Relaxed structures from a DFT study of CHCHCHCHCHCO adsorbed on Rh(100)

They can include metastable forms and reference structures, such as a clean host or a free molecule. Learned potentials proposed many of the starting structures, and made any amorphous part.

A slab (C6H5ORh80), relaxed in rev-vdW-DF2 with the first 48 atoms held:
92
Lattice="10.7803 0 0 0 10.7803 0 0 0 22.5" pbc="T T F"
Rh 0 0 6
Rh 2.695 0 6
Rh 5.39 0 6
Rh 8.085 0 6
Rh 0 2.695 6
Rh 2.695 2.695 6
Rh 5.39 2.695 6
Rh 8.085 2.695 6
Rh 0 5.39 6
Rh 2.695 5.39 6
Rh 5.39 5.39 6
Rh 8.085 5.39 6
Rh 0 8.085 6
Rh 2.695 8.085 6
Rh 5.39 8.085 6
Rh 8.085 8.085 6
Rh 1.347 1.347 7.906
Rh 4.043 1.347 7.906
Rh 6.738 1.347 7.906
Rh 9.433 1.347 7.906
Rh 1.347 4.043 7.906
Rh 4.043 4.043 7.906
Rh 6.738 4.043 7.906
Rh 9.433 4.043 7.906
Rh 1.347 6.738 7.906
Rh 4.043 6.738 7.906
Rh 6.738 6.738 7.906
Rh 9.433 6.738 7.906
Rh 1.347 9.433 7.906
Rh 4.043 9.433 7.906
Rh 6.738 9.433 7.906
Rh 9.433 9.433 7.906
Rh 0 0 9.811
Rh 2.695 0 9.811
Rh 5.39 0 9.811
Rh 8.085 0 9.811
Rh 0 2.695 9.811
Rh 2.695 2.695 9.811
Rh 5.39 2.695 9.811
Rh 8.085 2.695 9.811
Rh 0 5.39 9.811
Rh 2.695 5.39 9.811
Rh 5.39 5.39 9.811
Rh 8.085 5.39 9.811
Rh 0 8.085 9.811
Rh 2.695 8.085 9.811
Rh 5.39 8.085 9.811
Rh 8.085 8.085 9.811
Rh 1.341 1.343 11.713
Rh 4.058 1.349 11.702
Rh 6.747 1.349 11.723
Rh 9.426 1.368 11.719
Rh 1.349 4.03 11.744
Rh 4.034 4.04 11.745
Rh 6.729 4.05 11.729
Rh 9.428 4.055 11.733
Rh 6.739 6.735 11.735
Rh 1.348 9.413 11.726
Rh 4.051 9.425 11.719
Rh 6.741 9.43 11.722
Rh 9.425 9.428 11.716
Rh 1.354 6.722 11.754
Rh 4.016 6.744 11.769
Rh 9.467 6.75 11.779
Rh 5.42 0 13.538
Rh 8.099 0.006 13.547
Rh 5.398 2.689 13.548
Rh 8.067 2.697 13.548
Rh 2.7 2.613 13.598
Rh 10.749 2.652 13.599
Rh 5.37 5.387 13.562
Rh 8.069 5.391 13.556
Rh 2.726 8.079 13.617
Rh 5.399 8.087 13.555
Rh 8.079 8.095 13.558
Rh 10.764 8.099 13.633
Rh 2.795 10.778 13.586
Rh 10.751 10.768 13.59
Rh 2.682 5.319 13.684
Rh 10.745 5.375 13.659
C 1.29 10.245 14.979
C 1.365 5.059 15.19
O 1.324 8.929 15.213
C 2.185 0.418 15.609
C 2.059 1.888 15.551
C 0.729 2.529 15.569
C 0.527 3.966 15.615
H 1.394 5.923 15.878
H 10.722 1.95 16.077
H 2.837 2.405 16.134
H 2.929 0.014 16.307
H 10.468 4.26 16.261

A slab (C6H5ORh80), relaxed in rev-vdW-DF2 with the first 48 atoms held:
92
Lattice="10.7803 0 0 0 10.7803 0 0 0 22.5" pbc="T T F"
Rh 0 0 6
Rh 2.695 0 6
Rh 5.39 0 6
Rh 8.085 0 6
Rh 0 2.695 6
Rh 2.695 2.695 6
Rh 5.39 2.695 6
Rh 8.085 2.695 6
Rh 0 5.39 6
Rh 2.695 5.39 6
Rh 5.39 5.39 6
Rh 8.085 5.39 6
Rh 0 8.085 6
Rh 2.695 8.085 6
Rh 5.39 8.085 6
Rh 8.085 8.085 6
Rh 1.347 1.347 7.906
Rh 4.043 1.347 7.906
Rh 6.738 1.347 7.906
Rh 9.433 1.347 7.906
Rh 1.347 4.043 7.906
Rh 4.043 4.043 7.906
Rh 6.738 4.043 7.906
Rh 9.433 4.043 7.906
Rh 1.347 6.738 7.906
Rh 4.043 6.738 7.906
Rh 6.738 6.738 7.906
Rh 9.433 6.738 7.906
Rh 1.347 9.433 7.906
Rh 4.043 9.433 7.906
Rh 6.738 9.433 7.906
Rh 9.433 9.433 7.906
Rh 0 0 9.811
Rh 2.695 0 9.811
Rh 5.39 0 9.811
Rh 8.085 0 9.811
Rh 0 2.695 9.811
Rh 2.695 2.695 9.811
Rh 5.39 2.695 9.811
Rh 8.085 2.695 9.811
Rh 0 5.39 9.811
Rh 2.695 5.39 9.811
Rh 5.39 5.39 9.811
Rh 8.085 5.39 9.811
Rh 0 8.085 9.811
Rh 2.695 8.085 9.811
Rh 5.39 8.085 9.811
Rh 8.085 8.085 9.811
Rh 1.345 1.34 11.729
Rh 4.05 1.347 11.71
Rh 6.735 1.343 11.72
Rh 9.428 1.35 11.725
Rh 1.351 4.041 11.726
Rh 4.045 4.05 11.709
Rh 6.731 4.041 11.717
Rh 9.432 4.049 11.728
Rh 1.344 6.728 11.742
Rh 4.032 6.736 11.731
Rh 6.735 6.745 11.724
Rh 9.438 6.723 11.747
Rh 1.355 9.425 11.743
Rh 6.741 9.427 11.733
Rh 4.025 9.449 11.751
Rh 9.468 9.43 11.775
Rh 5.403 0.003 13.549
Rh 5.374 2.698 13.546
Rh 8.043 2.692 13.542
Rh 5.399 5.387 13.542
Rh 8.043 5.385 13.548
Rh 2.744 0 13.611
Rh 8.077 0.001 13.552
Rh 10.758 0.002 13.611
Rh 2.722 2.684 13.612
Rh 10.668 2.685 13.636
Rh 2.778 5.361 13.583
Rh 10.702 5.36 13.641
Rh 5.378 8.085 13.556
Rh 8.077 8.081 13.557
Rh 2.709 8.061 13.65
Rh 10.757 8.078 13.666
C 1.431 2.059 14.981
O 1.427 0.728 15.171
C 1.416 7.936 15.185
C 1.18 5.388 15.346
H 2.307 5.199 15.433
C 0.713 6.754 15.58
C 0.477 2.866 15.71
C 0.292 4.297 15.697
H 1.381 8.802 15.863
H 10.181 4.606 16.256
H 10.686 6.863 16.319
H 10.585 2.313 16.378

A slab (C6H5ORh80), relaxed in rev-vdW-DF2 with the first 48 atoms held:
92
Lattice="10.7803 0 0 0 10.7803 0 0 0 22.5" pbc="T T F"
Rh 0 0 6
Rh 2.695 0 6
Rh 5.39 0 6
Rh 8.085 0 6
Rh 0 2.695 6
Rh 2.695 2.695 6
Rh 5.39 2.695 6
Rh 8.085 2.695 6
Rh 0 5.39 6
Rh 2.695 5.39 6
Rh 5.39 5.39 6
Rh 8.085 5.39 6
Rh 0 8.085 6
Rh 2.695 8.085 6
Rh 5.39 8.085 6
Rh 8.085 8.085 6
Rh 1.347 1.347 7.906
Rh 4.043 1.347 7.906
Rh 6.738 1.347 7.906
Rh 9.433 1.347 7.906
Rh 1.347 4.043 7.906
Rh 4.043 4.043 7.906
Rh 6.738 4.043 7.906
Rh 9.433 4.043 7.906
Rh 1.347 6.738 7.906
Rh 4.043 6.738 7.906
Rh 6.738 6.738 7.906
Rh 9.433 6.738 7.906
Rh 1.347 9.433 7.906
Rh 4.043 9.433 7.906
Rh 6.738 9.433 7.906
Rh 9.433 9.433 7.906
Rh 0 0 9.811
Rh 2.695 0 9.811
Rh 5.39 0 9.811
Rh 8.085 0 9.811
Rh 0 2.695 9.811
Rh 2.695 2.695 9.811
Rh 5.39 2.695 9.811
Rh 8.085 2.695 9.811
Rh 0 5.39 9.811
Rh 2.695 5.39 9.811
Rh 5.39 5.39 9.811
Rh 8.085 5.39 9.811
Rh 0 8.085 9.811
Rh 2.695 8.085 9.811
Rh 5.39 8.085 9.811
Rh 8.085 8.085 9.811
Rh 1.35 1.35 11.72
Rh 4.042 1.345 11.724
Rh 9.428 1.335 11.726
Rh 6.732 1.351 11.722
Rh 4.05 4.049 11.743
Rh 6.73 4.041 11.703
Rh 9.445 4.035 11.707
Rh 1.361 4.054 11.725
Rh 4.035 6.74 11.731
Rh 6.727 6.743 11.73
Rh 9.45 6.735 11.728
Rh 4.049 9.432 11.734
Rh 9.434 9.425 11.741
Rh 1.343 6.728 11.752
Rh 1.328 9.444 11.752
Rh 6.754 9.453 11.766
Rh 2.703 2.691 13.541
Rh 8.108 5.388 13.507
Rh 8.084 8.075 13.547
Rh 2.708 0.006 13.55
Rh 5.377 0.015 13.556
Rh 0.07 2.693 13.6
Rh 5.396 2.716 13.63
Rh 2.703 5.394 13.563
Rh 0.003 8.062 13.565
Rh 2.695 8.08 13.555
Rh 5.384 8.066 13.559
Rh 0.041 10.752 13.61
Rh 8.06 10.763 13.625
Rh 8.027 2.684 13.699
Rh 10.738 5.33 13.667
Rh 5.437 5.365 13.67
C 9.428 2.029 14.967
C 5.963 4.038 15.125
O 9.449 0.718 15.191
C 7.352 3.739 15.49
C 8.393 4.805 15.505
C 10.217 3.036 15.64
C 9.811 4.441 15.635
H 5.197 3.925 15.917
H 8.117 5.759 15.984
H 0.235 2.728 16.327
H 7.457 2.979 16.286
H 10.425 5.107 16.255

A slab (C6H5ORh80), relaxed in rev-vdW-DF2 with the first 48 atoms held:
92
Lattice="10.7803 0 0 0 10.7803 0 0 0 22.5" pbc="T T F"
Rh 0 0 6
Rh 2.695 0 6
Rh 5.39 0 6
Rh 8.085 0 6
Rh 0 2.695 6
Rh 2.695 2.695 6
Rh 5.39 2.695 6
Rh 8.085 2.695 6
Rh 0 5.39 6
Rh 2.695 5.39 6
Rh 5.39 5.39 6
Rh 8.085 5.39 6
Rh 0 8.085 6
Rh 2.695 8.085 6
Rh 5.39 8.085 6
Rh 8.085 8.085 6
Rh 1.347 1.347 7.906
Rh 4.043 1.347 7.906
Rh 6.738 1.347 7.906
Rh 9.433 1.347 7.906
Rh 1.347 4.043 7.906
Rh 4.043 4.043 7.906
Rh 6.738 4.043 7.906
Rh 9.433 4.043 7.906
Rh 1.347 6.738 7.906
Rh 4.043 6.738 7.906
Rh 6.738 6.738 7.906
Rh 9.433 6.738 7.906
Rh 1.347 9.433 7.906
Rh 4.043 9.433 7.906
Rh 6.738 9.433 7.906
Rh 9.433 9.433 7.906
Rh 0 0 9.811
Rh 2.695 0 9.811
Rh 5.39 0 9.811
Rh 8.085 0 9.811
Rh 0 2.695 9.811
Rh 2.695 2.695 9.811
Rh 5.39 2.695 9.811
Rh 8.085 2.695 9.811
Rh 0 5.39 9.811
Rh 2.695 5.39 9.811
Rh 5.39 5.39 9.811
Rh 8.085 5.39 9.811
Rh 0 8.085 9.811
Rh 2.695 8.085 9.811
Rh 5.39 8.085 9.811
Rh 8.085 8.085 9.811
Rh 4.028 1.345 11.732
Rh 9.436 1.345 11.74
Rh 1.342 1.356 11.746
Rh 6.73 1.354 11.733
Rh 1.339 4.044 11.737
Rh 4.039 4.04 11.722
Rh 6.756 4.027 11.745
Rh 9.449 4.022 11.735
Rh 1.346 6.738 11.72
Rh 4.046 6.742 11.715
Rh 6.738 6.737 11.718
Rh 9.43 6.731 11.715
Rh 1.345 9.446 11.742
Rh 4.036 9.441 11.731
Rh 9.436 9.435 11.721
Rh 6.75 9.451 11.741
Rh 5.383 2.705 13.541
Rh 2.709 5.43 13.535
Rh 5.392 5.398 13.547
Rh 8.084 5.406 13.545
Rh 10.767 5.398 13.54
Rh 10.777 8.045 13.535
Rh 2.699 8.077 13.544
Rh 5.387 8.087 13.549
Rh 8.084 8.073 13.544
Rh 5.379 10.778 13.543
Rh 2.699 0.022 13.64
Rh 2.748 2.743 13.648
Rh 8.077 2.762 13.618
Rh 8.031 10.733 13.604
Rh 10.756 10.669 13.678
Rh 10.767 2.713 13.832
C 9.947 1.341 15.052
O 8.607 1.409 15.148
C 1.4 3.087 15.22
C 2.368 0.725 15.673
C 2.38 2.183 15.716
H 1.346 4.075 15.703
C 10.575 0.273 15.78
C 1.18 10.693 15.754
H 1.366 9.681 16.124
H 3.242 0.267 16.154
H 9.898 10.372 16.309
H 3.157 2.606 16.369

A slab (C6H5ORh80), relaxed in rev-vdW-DF2 with the first 48 atoms held:
92
Lattice="10.7803 0 0 0 10.7803 0 0 0 22.5" pbc="T T F"
Rh 0 0 6
Rh 2.695 0 6
Rh 5.39 0 6
Rh 8.085 0 6
Rh 0 2.695 6
Rh 2.695 2.695 6
Rh 5.39 2.695 6
Rh 8.085 2.695 6
Rh 0 5.39 6
Rh 2.695 5.39 6
Rh 5.39 5.39 6
Rh 8.085 5.39 6
Rh 0 8.085 6
Rh 2.695 8.085 6
Rh 5.39 8.085 6
Rh 8.085 8.085 6
Rh 1.347 1.347 7.906
Rh 4.043 1.347 7.906
Rh 6.738 1.347 7.906
Rh 9.433 1.347 7.906
Rh 1.347 4.043 7.906
Rh 4.043 4.043 7.906
Rh 6.738 4.043 7.906
Rh 9.433 4.043 7.906
Rh 1.347 6.738 7.906
Rh 4.043 6.738 7.906
Rh 6.738 6.738 7.906
Rh 9.433 6.738 7.906
Rh 1.347 9.433 7.906
Rh 4.043 9.433 7.906
Rh 6.738 9.433 7.906
Rh 9.433 9.433 7.906
Rh 0 0 9.811
Rh 2.695 0 9.811
Rh 5.39 0 9.811
Rh 8.085 0 9.811
Rh 0 2.695 9.811
Rh 2.695 2.695 9.811
Rh 5.39 2.695 9.811
Rh 8.085 2.695 9.811
Rh 0 5.39 9.811
Rh 2.695 5.39 9.811
Rh 5.39 5.39 9.811
Rh 8.085 5.39 9.811
Rh 0 8.085 9.811
Rh 2.695 8.085 9.811
Rh 5.39 8.085 9.811
Rh 8.085 8.085 9.811
Rh 4.036 1.343 11.713
Rh 6.753 1.349 11.702
Rh 9.442 1.349 11.723
Rh 1.341 1.368 11.719
Rh 4.044 4.029 11.745
Rh 6.729 4.04 11.745
Rh 9.424 4.05 11.729
Rh 1.343 4.055 11.733
Rh 9.434 6.734 11.735
Rh 1.34 9.428 11.716
Rh 4.043 9.413 11.726
Rh 6.747 9.425 11.719
Rh 9.436 9.43 11.722
Rh 1.381 6.75 11.779
Rh 4.049 6.721 11.755
Rh 6.711 6.744 11.769
Rh 0.013 0.006 13.547
Rh 8.116 0 13.538
Rh 8.094 2.689 13.548
Rh 10.762 2.696 13.548
Rh 5.396 2.613 13.6
Rh 2.663 2.652 13.599
Rh 8.065 5.387 13.562
Rh 10.764 5.391 13.556
Rh 2.679 8.099 13.633
Rh 5.421 8.078 13.617
Rh 8.094 8.087 13.554
Rh 10.774 8.095 13.558
Rh 2.667 10.768 13.59
Rh 5.49 10.778 13.585
Rh 5.377 5.319 13.685
Rh 2.66 5.375 13.659
C 3.986 10.244 14.98
C 4.06 5.057 15.19
O 4.019 8.929 15.214
C 4.881 0.418 15.609
C 4.754 1.887 15.551
C 3.423 2.526 15.568
C 3.221 3.964 15.614
H 4.091 5.918 15.88
H 2.638 1.947 16.078
H 5.529 2.405 16.136
H 5.627 0.013 16.306
H 2.382 4.258 16.261
